First-principles data

In2Ag4MgCa [#12] | DFT (PBEsol) | lattice constant a 8.349 Å | b lattice parameter 4.734 Å | cell parameter along the c axis 8.475 Å | volumetric mass density 7.659 g/cc | mean NN distance 2.843 Å | mean interatomic distance between silver and its 11 nearest neighbouring atoms 3.045 Å
V2SrBa2O8 [#166] | DD-PBE0 | calculated band-gap energy 6.28 eV
Al3Co4Ti [#139] | r2SCAN meta-GGA | lattice constant a 4.044 Å | cell parameter along the c axis 11.48 Å
Zn3Cs2S4 [#72], neutral S-site vacancy, 36-atom host supercell, chemical potentials taken from the elemental phases | r2SCAN meta-GGA | formation enthalpy 3.53 eV
ordered Mg0.125Zn0.875O [#5], neutral O-site vacancy (site 3 of 4), 32-atom host supercell, chemical potentials taken from the elemental phases | HSE06 hybrid DFT (remark: doubtful: it includes the strain energy of another functional's geometry) | formation enthalpy 4.41 eV
ordered Hf0.5Ti0.5S2 [#11], neutral S-site vacancy (next to 2 Hf and 1 Ti), 36-atom host supercell, chemical potentials taken from the elemental phases | r²SCAN+D3(BJ) | formation enthalpy 3.02 eV
(001) BiRuPb2O6 surface [#14], t_film = 12.5 Å | DFT (PBEsol) (remark: not the ground state) | net spin moment 0.27 μB per atom
(100) GaMg surface [#63], t_film = 9.8 Å | DFT (PBEsol) | workfunction 3.93 eV
YZn3 [Pnma], (001) surface, 9.9 Å film | HSE06 hybrid DFT | workfunction 3.19 eV
(100) Ru2LaGeN surface [#63], t_film = 5.9 Å | r2SCAN meta-GGA | density of electronic states g(E) within roughly 0.2 eV on either side of the Fermi level 0.643 states/eV per atom
In5AlSb6 [P-4m2], neutral Sb-on-In antisite (site 2 of 3), 24-atom cell | r²SCANh+SOC | calculated largest gap near EF 0.205 eV | calculated E_gap (HOMO-LUMO) 0.205 eV
(11-20) MgLiH3 surface [#148], t_film = 7.4 Å | HSE06 hybrid DFT | E_surf 0.58 J m-2
zinc-blende MgSe, substitutional Ti impurity at the Mg site, sublattice concentration 1/27 | r²SCAN50 | calculated E_gap (HOMO-LUMO) 5.305 eV | net μ_spin per cell 2 Bohr magnetons | highest spin magnetic moment among all atomic sites 1.685 Bohr magnetons
TiGeO4 [#8], neutral Ti interstitial, 36 atoms per supercell | r2SCAN meta-GGA | maximum atomic displacement in the host lattice 0.592 Å
(11-20) IrMnLiO6 surface [#149], t_film = 10.0 Å | HISS | calculated band-gap energy 2.10 eV
(010) Rh2Si surface [#62], t_film = 7.8 Å | HSE06 hybrid DFT | calculated band-gap energy 0.00 eV